Simulation summary

* the reaction Si2H6* + F* → SiH3SiH2* + HF* on Mo(110) precovered with 10.7 F per nm², 1.12 nm² cell: harmonic transition-state theory on rev-vdW-DF2 (remark: this method missed its lab check on clean surfaces' barriers; an adsorbed state may be short-lived; the layer rearranges into a higher form than its reference, and a lower one may exist; the layer has a lower arrangement that the search missed) log10 of the backward rate constant in s⁻¹ (300 °C, per site at unit coverages) -2.3